Computed values

With SevenNet-l3i5 (machine-learned potential), we obtain for stishovite (SiO2) (space group P42/mnm) (+2.25% shear strain between [001] and [110]) an E_strain of 2.427 meV per atom and a shear stress component of 4.294 GPa. With SevenNet-0 (machine-learned potential), we obtain for WCa2N2 (space group C2/m) (+3% (100) biaxial strain, out-of-plane dimension fixed) an E_strain of 14.14 meV per atom and an average in-plane stress (tensile positive) of 4.051 GPa. Calculations on Mg3ZnO4 (space group Pm-3m) (-0.5% uniaxial strain along [110]) with PBE+D3 yield an E_strain of 0.212 meV per atom and a uniaxial normal stress (compression negative) of -1.388 GPa. With PBEsol, we obtain for Fe3MoSr4O12 (space group P4/mmm) (-3% axial strain in the [100] direction) (remark: doubtful) an E_strain of 5.952 meV per atom. With PBE, we obtain for Ti2HfBa3O9 (space group Cmmm) (+2% [100] uniaxial strain, lateral dimensions fixed) an E_strain of 4.651 meV per atom and a uniaxial normal stress (compression negative) of 5.658 GPa. Calculations on GaIn4ScN6 (space group C2/m) (-0.8% (001) biaxial strain) with PBEsol yield an E_strain of 1.628 meV per atom and an average in-plane stress (tensile positive) of -2.654 GPa. With PBEsol, we obtain for aluminium nitride (AlN) (space group Fm-3m) (-3% (001) biaxial strain) an E_strain of 27.16 meV per atom and an average in-plane stress (tensile positive) of -18.86 GPa. With PBEsol, we obtain for In5Sb4Bi (space group R3m) (+2.25% axial strain in the [0001] direction) an E_strain of 3.431 meV per atom and a uniaxial normal stress (compression negative) of 1.401 GPa.